DFT results

PET-OMat-S (machine-learned potential) predicts that V3HfO6 (R-3, #148) has a C44 of 66.10 GPa, a Poisson's ratio (Hill) of 0.332, a longitudinal wave velocity of the polycrystalline aggregate of 6.497 km s⁻¹, an aggregate shear-wave velocity V_S of 3.257 km s⁻¹ and a Debye temperature from elastic constants of 459.0 K.
PET-OMat-S (machine-learned potential) gives Co4Fe3Ge (P4/mmm, #123) a C44 of 120.2 GPa, a Poisson's ratio (Hill) of 0.305, a longitudinal wave velocity of the polycrystalline aggregate of 5.524 km s⁻¹, an aggregate shear-wave velocity V_S of 2.925 km s⁻¹ and a Debye temperature from elastic constants of 429.3 K.
PET-MAD-S 1.6 (machine-learned potential) predicts that ordered In0.4Al0.6P0.4Sb0.6 (R3m, #160) has a C44 of 25.16 GPa, a Poisson's ratio (Hill) of 0.286, a calculated Vickers hardness (empirical relation) of 4.178 GPa, a longitudinal wave velocity of the polycrystalline aggregate of 4.569 km s⁻¹, an aggregate shear-wave velocity V_S of 2.503 km s⁻¹ and a Debye temperature from elastic constants of 274.4 K.
DFT (PBEsol) gives Ge2Si (I4/mmm, #139) a C44 of -4.24 GPa.
MACE-MPA-0 (machine-learned potential) predicts that Mn2ScCaGe2 (P-3m1, #164) has a C44 of 33.14 GPa, a Poisson's ratio (Hill) of 0.200, a longitudinal wave velocity of the polycrystalline aggregate of 4.774 km s⁻¹, an aggregate shear-wave velocity V_S of 2.923 km s⁻¹ and a Debye temperature from elastic constants of 355.5 K.
PET-OMAD-S (machine-learned potential) gives ordered Sn0.8Ge0.2Te (I4/mmm, #139) a C44 of 9.26 GPa, a Poisson's ratio (Hill) of 0.268, a longitudinal wave velocity of the polycrystalline aggregate of 3.264 km s⁻¹, an aggregate shear-wave velocity V_S of 1.837 km s⁻¹ and a Debye temperature from elastic constants of 196.0 K. In the lab, Sn0.8Ge0.2Te (alloy, NaCl type, Fm-3m) shows a Debye temperature of 130 K (powder, effective value for Sn atoms, cubic phase, p-type, Mössbauer recoilless fraction).
hybrid DFT (HSE06) gives CuCsF6 (R-3, #148) a C44 of 3.18 GPa, a Poisson's ratio (Hill) of 0.303, a longitudinal wave velocity of the polycrystalline aggregate of 2.138 km s⁻¹, an aggregate shear-wave velocity V_S of 1.137 km s⁻¹ and a Debye temperature from elastic constants of 144.5 K.
PET-OMat-S (machine-learned potential) predicts that NiPdPt2Fe2 (P4mm, #99) has a C44 of 146.5 GPa, a Poisson's ratio (Hill) of 0.243, a longitudinal wave velocity of the polycrystalline aggregate of 4.944 km s⁻¹, an aggregate shear-wave velocity V_S of 2.882 km s⁻¹ and a Debye temperature from elastic constants of 404.6 K.